{"formula": "PtCr2O8", "sg": "C2/m", "xc": "r2SCAN+rVV10", "highest phonon frequency ω_max [cm⁻¹]": 1096, "highest zone-centre LO frequency [cm⁻¹]": 1095, "average phonon wavenumber [cm⁻¹]": 437, "equivalent Debye temperature for the first phonon frequency moment [K]": 839, "largest gap in the phonon spectrum [cm⁻¹]": 217, "zero-point energy [meV/atom]": 81.3}
{"formula": "Re₄Si₇", "sg": "Cm", "xc": "r2SCAN + spin-orbit coupling", "remark": "The undoped crystal's own electrons and holes change the coefficient by 10 μV/K or more up to 10¹⁹ per cm³ at 300 K, up to 10²⁰ at 600 K and up to 10²⁰ at 900 K, and the second set's often at heavier doping and lower temperature too. Those values, of which some even have their sign reversed, hang on the overlap, and on giving electrons and holes the same relaxation time. HSE06 gives these bands a gap of 0.25 eV", "undoped σ/τ along the least conducting axis at 300 K [×10¹⁸ per Ω m s]": 2.4, "undoped σ/τ along the least conducting axis at 600 K [×10¹⁸ per Ω m s]": 5.6, "undoped σ/τ along the least conducting axis at 900 K [×10¹⁸ per Ω m s]": 9.5}